Computed values

a-HfO2 with OH coverage of 6.7 nm⁻², Cl atom (in ClF, which has no bond to the surface; bonded to F) of reacted ClF3 (split into ClF (with no bond to the surface) and 2 × F (on Hf)), coverage 0.84 per nm² / r2SCAN+rVV10 (remark: one small patch, and a learned potential made the glass; other products may be lower) / bond length Cl-F: 1.70 Å / height above the adsorbate-free surface's top heavy atom: -0.7 Å